Computed values

crystal & case & functional & remark & ΔE$_{seg}$ (this site minus the equivalent site at 4.2 Å depth) [eV] \\
\hline
Br in place of one Si atom in the top plane of the Si-terminated MnP-type RhSi(011) surface & cell edges b₀ < a₀ < c₀ & rev-vdW-DF2 & this method missed its lab check on pure metals; reference state: a whole plane shifted sideways, so it may depend on the slab's size & -2.88 \\